Computed values

Crystal; Space group; System; Functional; Remark; Result
orthorhombic Hf₀.₅Zr₀.₅O₂(100)/amorphous SiO₂ stack; -; "Zr atom (bonded to 7 O at 2.10 to 2.35 Å; 3.8 Å from the defect's centre; 1.3 Å into the orthorhombic Hf0.5Zr0.5O2 from the interface) at an O vacancy with added N (charge +5; 1.4 Å into the amorphous SiO2 from the interface) in a stack"; HSE06 ΔSCF; "atoms' shifts narrowly missed their lab check; one small model of the interface; the alloy is an ordered stand-in; includes a wider rearrangement of the stack; atoms move off their sites"; core-level Zr 3d binding-energy shift (relative to the mean line inside the orthorhombic Hf0.5Zr0.5O2 without the defect) 1.47 eV
reaction Zr(CH3NCH2)* → Zr* + CH3NCH2* on Al-terminated D023-ZrAl3(110); -; -; r2SCAN+rVV10//rev-vdW-DF2; the same calculation in rev-vdW-DF2 missed its lab check; activation barrier from the adsorbed reactant 1.34 eV
zirconium silicate (ZrSiO₄); I4₁/amd; Au on the Zr site (AuZr); DFT-HSE06; -; "zero phonon line (electron capture at charge -1) 3.83 eV; relaxation energy (electron capture at charge -1) 1.24 eV; mean phonon energy (electron capture at charge -1) 87 meV; lower bound on the Huang Rhys factor (electron capture at charge -1) 14.3; classical barrier to nonradiative capture (electron capture at charge -1) 1.34 eV; emission peak if radiative (electron capture at charge -1) 2.58 eV"
polar o-Hf₀.₅Zr₀.₅O₂ with 6.25% of the cations replaced by Sr and 3.12% of the O sites left vacant as compensation; -; (111) film at 0% biaxial strain, one quasi-random Hf15Zr15Sr2O62 cell, uniform polarization reversal with the polar and spacer layers swapping roles; HSE06 on r2SCAN+rVV10 geometries; -; computed band gap (at the transition state) 5.34 eV
titanium diboride (TiB₂); P6/mmm; vacancy-mediated Zr diffusion, on Ti's site, paired with a vacancy of Ti; DFT-r2SCAN; "this method missed its lab check; may not be converged with the cell's size"; activation energy of diffusion at a fixed vacancy concentration 6.34 eV
pentatitanium trisilicide (Ti₅Si₃); P6₃/mcm; Ga on the Si site (GaSi), rich limits set by the pure elements or spontaneous vacancies, ignoring other compounds; RPBE on r2SCAN geometries; not checked against measurements; "solution energy (Ti-rich, Ga from bulk Ga) -1.12 eV; solution energy (Si-rich, Ga from bulk Ga) 0.89 eV"
ordered Hf₀.₅Zr₀.₅O₂; Pc; defect pair of W on the Hf site and F on the O site (WHf–FO), polar orthorhombic phase, Hf and Zr in alternate (001) planes, charge -1, spin 1, on the O site with 2 Hf and 1 Zr at a mean 2.11 Å, about C1 symmetry, nucleus: Zr with 7 O at 2.04 to 2.28 Å, 3.39 Å from the atom with the most spin; DD-PBE0 on HSE06 geometries; not checked against measurements; quadrupole coupling eQVzz/h of ⁹¹Zr 17.7 MHz
platinum (Pt); Fm-3m; Pt vacancy at the (111) unstable stacking fault along the 1/6[11-2] slip path; PBEsol on r2SCAN geometries; not checked against measurements; "segregation energy (on the site nearest the fault plane, negative if bound) 0.103 eV; segregation energy (on the lowest site near the fault, negative if bound) -0.038 eV"